DFT results

OFR2 run on Nb3CoIr2Al6 (space group Cmmm) finished: cell volume per atom = 14.5 Å3/atom
r²SCAN run on GePb2Te3 (space group P-3m1, No. 164), at 6 GPa (remark: without LO-TO splitting) finished: top zone-centre optical mode = 160 1/cm